trigonal Cd7HgTe8 [P3m1] / TM (remark: doubtful: it includes the strain energy of another functional's geometry) / E_form: -0.3 eV per atom
tetragonal Rb2NaLiBr4 [P4mm] / HSE / E_form: -1.8 eV per atom
tetragonal MnRh2Al3 [P4/mmm] / GGA-PBEsol / E_form: -0.8 eV per atom
tetragonal Cu2OSe [I-42d] / HSE / E_form: -0.1 eV per atom
orthorhombic LuGeNO2 [Imma] / r²SCAN / E_form: -1.9 eV per atom
orthorhombic SrAgZn2In [Imm2] / AM05 / E_form: -0.2 eV per atom
tetragonal Ag2InGaSe4 [I-42m] / HSE / E_form: -0.5 eV per atom
trigonal Sn3Se4Te2 [P3m1] / optPBE-vdW / E_form: -0.2 eV per atom
tetragonal AgCuAl2Se4 [I-42m] / BEEF-vdW / E_form: -0.6 eV per atom
Cs2PtH4 [I4/mmm] / GGA-PBEsol / E_form: -0.4 eV per atom
rhombohedral Mg2Cd3S4Se [R3m] / PBEsol+D3(BJ) (remark: doubtful: it includes the strain energy of another functional's geometry) / E_form: -0.9 eV per atom
orthorhombic NbNi2 [Immm] / RPA@PBEsol (remark: doubtful: it includes the strain energy of another functional's geometry) / E_form: -0.2 eV per atom
Sr2CN2F2 [P-3m1] / WC / E_form: -2.2 eV per atom
monoclinic Au3Cu2 [C2/m] / HSE / E_form: -0.1 eV per atom
triclinic CuPbGeAs3 [P1] / BEEF-vdW (remark: doubtful: it includes the strain energy of another functional's geometry) / E_form: 0.1 eV per atom
rhombohedral Ba2OsBiO6 [R-3] / mBEEF (remark: not the ground state) / E_form: -2.0 eV per atom
tetragonal Na2Mg2SbP [P4mm], SL with (m, n) = (1, 1) / PET-OMat-S (machine-learned potential) / E_form: -0.5 eV per atom
trigonal KSnSb [P3m1] / r²SCAN / E_form: -0.4 eV per atom
Ni8Li3Cu [P-3m1] / HSE (remark: doubtful) / E_form: 0.0 eV per atom
rhombohedral Hg4SSeTe2 [R3m] / MACE-MPA-0 (machine-learned potential) / E_form: -0.2 eV per atom
tetragonal Cu2HgI4 [P-42m] / GGA-PBEsol / E_form: -0.4 eV per atom
monoclinic Pt2InF8 [C2/m] / vdW-DF-cx (remark: doubtful: it includes the strain energy of another functional's geometry) / E_form: -1.6 eV per atom
rhombohedral NaAlS2 [R3m] / RPA@r²SCAN / E_form: -1.5 eV per atom
monoclinic Y4AsP2Se [P2/m] / BEEF-vdW / E_form: -1.7 eV per atom
tetragonal Fe8Al [I4/mmm] / DFT-LDA (remark: doubtful: it includes the strain energy of another functional's geometry) / E_form: 0.0 eV per atom
RbInBr6 [P1] / HSE / E_form: -1.0 eV per atom
CdHg4Te5 [R3m] / r²SCAN+D4 / E_form: -0.2 eV per atom
monoclinic AgHg2InSe3S [Cm] / GGA-PBEsol / E_form: -0.3 eV per atom
rhombohedral Sr2AgCu [R3m] / GGA-PBEsol / E_form: -0.1 eV per atom
orthorhombic Hf3PbC [Cmcm] / HSE / E_form: -0.6 eV per atom
rhombohedral BaRuPb2O6 [R-3] / OFR2 / E_form: -1.5 eV per atom
cubic Ca2AgSi [Fm-3m] / WC / E_form: -0.4 eV per atom